HfPdSi (space group Pnma), (010) surface, 3.9 Å film / HSE06 hybrid DFT / work function 4.42 eV
lanthanum hexaboride (space group Pm-3m), (110) surface plane, 8.8 Å film / r2SCAN meta-GGA / work function 4.95 eV [experimental value: work function = 2.5 eV (single crystal, (110) face)]
CaAl2Si2 (space group P-3m1), (11-20) surface, 6.2 Å film / GGA-PBE / work function 4.13 eV
Nb2CN (space group R-3m), (11-20) surface plane, 7.9 Å film / GGA-PBE / work function 3.71 eV
GeSb2Se4 (space group R3m), two-dimensional crystal, 2 layers / r2SCAN+rVV10 (remark: doubtful) / work function 4.51 eV
CaF2-type nickel disilicide, (111) surface plane, 15.7 Å film / GGA-PBE / work function 4.60 eV [experimental value: NiSi2 (Fm-3m): work function = 5.03 eV]
TaW2C3 (space group P-6m2), (11-20) surface plane, 7.3 Å film / r2SCAN meta-GGA / work function 4.54 eV
HfCu (space group Pm-3m), (110) surface plane, 11.3 Å film / GGA-PBE / work function 3.95 eV
hcp copper, (0001) surface plane, 14.9 Å film / rSCAN / work function 4.97 eV [experimental value: Cu (Fm-3m): work function = 4.7 eV (approximate value, photoelectric)]
HfZr, (11-20) film, about 10 Å thick / AM05 / work function 2.58 eV
MnFeNi2 (space group I-4m2), (100) surface, 7.1 Å film / GGA-PBE / work function 4.32 eV
dhcp aluminum, (0001) surface plane, 11.8 Å film / GGA-PBEsol / work function 4.11 eV [experimental value: Al (Fm-3m): work function = 4.1 eV (gate electrode metal)]
orthorhombic Cu2GeSe3 (space group Imm2), (010) surface, 17.8 Å film / r2SCAN+rVV10 / work function 4.96 eV
SrAuSi3 (space group I4mm), (100) surface plane, 6.6 Å film / GGA-PBEsol / work function 4.01 eV
ThCr2Si2-type YIr2Si2, (100) surface plane, 8.0 Å film / DFT-LDA / work function 4.66 eV
umangite (Cu3Se2), (100) surface plane, 9.4 Å film / GGA-PBEsol / work function 5.51 eV
θ-CuGa2 (space group P4/mmm), (001) surface, 11.5 Å film / GGA-PBEsol / work function 4.80 eV
Ni3Al4 (space group C2/m), (001) surface plane, 4.5 Å film / BLYP / work function 3.72 eV
4H-silver, (0001) surface plane, 11.7 Å film / WC (remark: doubtful: the k-mesh, or the interpolation on it, may be too coarse) / work function 4.58 eV [experimental value: Ag (Fm-3m): work function = 4.7 eV (photoelectric)]
δ-AuSn (space group P63/mmc), (10-10) surface, 15.3 Å film / GGA-PBE / work function 4.15 eV
RhCo4 (space group I4/m), (110) surface plane, 7.9 Å film / r2SCAN meta-GGA / work function 4.29 eV
trigonal tellurium, (0001) surface plane, 9.9 Å film / GGA-PBE / work function 4.47 eV [experimental value: Te (P3121): work function = 4.65 eV (photoelectric)]
WMoS2Te2, V substituting for Mo in a sheet, under +2.4% of biaxial strain in its plane, 25% V / DFT-LDA / work function 5.30 eV
VSSe (space group P3m1), sheet, 2 layers / PBE+D3(BJ) (remark: doubtful) / work function 4.92 eV